Simulation summary

1. BaY$_2$PdO$_5$ (P4/mbm): DFT (r2SCAN) average QTAIM atomic volume of Ba 22.1 Å³, average QTAIM atomic volume of Y 12.0 Å³, average QTAIM atomic volume of Pd 15.9 Å³, average QTAIM atomic volume of O 12.6 Å³
2. ZrNi$_4$Al$_8$ (I4/mmm): DFT (r2SCAN) elastic tensor component C$_{11}$ 305 GPa, elastic tensor component C$_{12}$ 83.1 GPa, elastic tensor component C$_{13}$ 66.6 GPa, elastic tensor component C$_{33}$ 282 GPa, elastic tensor component C$_{44}$ 77.3 GPa, elastic tensor component C$_{66}$ 102 GPa
3. La$_3$Ni$_6$Zn$_2$ (Im-3m): DFT (r2SCAN) average QTAIM atomic volume of La 22.9 Å³, average QTAIM atomic volume of Ni 14.4 Å³, average QTAIM atomic volume of Zn 15.7 Å³
4. gallium metaphosphate (Cc): DFT (r2SCAN) average QTAIM atomic volume of Ga 6.6 Å³, average QTAIM atomic volume of P 2.8 Å³, average QTAIM atomic volume of O 15.5 Å³